Computed values

Na3CrO4 (Pnma, orthorhombic) | r2SCAN+U (remark: the magnetic order is undecided) | largest local moment 0.79 Bohr magnetons | net magnetization 0.10 T
Cu3Cr2F17 (C2/m, monoclinic) | r2SCAN+U+rVV10 | largest local moment 1.55 Bohr magnetons | net magnetization 0.00 T | E(lowest non-FM order) − E(FM) -99 meV per magnetic atom